Computed values

At the HSE06 hybrid DFT level, LiPbN (lithium lead nitride) [No. 186] shows a computed E<sub>g</sub>^dir of 1.790 eV. At the r2SCAN meta-GGA level, CaZn<sub>3</sub>SeTe<sub>3</sub> [No. 160] shows a computed E<sub>g</sub>^dir of 1.819 eV. At the PBEsol+D3 level, RbMgP (rubidium magnesium phosphide) [No. 129] shows a computed E<sub>g</sub>^dir of 1.786 eV. At the r2SCAN0 level, Pb<sub>3</sub>HgSTe<sub>3</sub> [No. 160] (remark: doubtful: this method may have relaxed the cell to another structure than the given one) shows a computed E<sub>g</sub>^dir of 1.822 eV. At the DFT (PBEsol) level, Cu<sub>3</sub>AgCl<sub>4</sub> (copper silver chloride) [No. 121] (+0.8% biaxial strain in the (001) plane) shows a computed E<sub>g</sub>^dir of 0.378 eV. According to HSE06 hybrid DFT, GeSi<sub>2</sub> [No. 164] (+3% biaxial strain in the (0001) plane) has a computed E<sub>g</sub>^dir of 1.189 eV. According to HSE06 hybrid DFT, CdZnSi<sub>2</sub>SbP<sub>3</sub> [No. 1] (at 8 GPa) has a computed E<sub>g</sub>^dir of 1.460 eV. According to HSE06+D3, AsSeBr [No. 11] has a computed E<sub>g</sub>^dir of 1.679 eV. According to HISS+SOC, Ba4Li3AgAs4 [Imm2] has a computed E<sub>g</sub>^dir of 1.598 eV. Experiment gives FeS (P-62c) a band gap of 0.1 eV (p-type). At the HSEsol level, iron(II) sulfide [No. 194] (remark: doubtful) shows a computed E<sub>g</sub>^dir of 0.654 eV. According to AK13, Ca<sub>2</sub>CdO<sub>3</sub> (calcium cadmium oxide) [No. 164] (on the lattice of Ca2MgO3) has a computed E<sub>g</sub>^dir of 4.361 eV. According to HSE06 hybrid DFT, AgCuZnGeSe<sub>4</sub> [No. 82] (on the lattice of AgCuZnSnSe4) has a computed E<sub>g</sub>^dir of 0.918 eV. At the HSE06 hybrid DFT level, YGaF<sub>6</sub> (yttrium gallium fluoride) [No. 225] (+2% biaxial strain in the (001) plane) shows a computed E<sub>g</sub>^dir of 8.706 eV. In experiments on unstrained LiTaO3 (R3c), the smallest direct gap is 4.9 eV (298 K). According to HSE06 hybrid DFT, ferroelectric lithium tantalate (+3% biaxial strain in the (0001) plane) has a computed E<sub>g</sub>^dir of 5.224 eV. At the HISS+SOC level, lanthanum oxyorthosilicate [No. 141] shows a computed E<sub>g</sub>^dir of 4.440 eV. At the DFT-LDA level, PbTiS3 [P4mm] (remark: doubtful: it relaxed to a cell whose proportions differ from the given one's by over 8%) shows a computed E<sub>g</sub>^dir of 0.802 eV.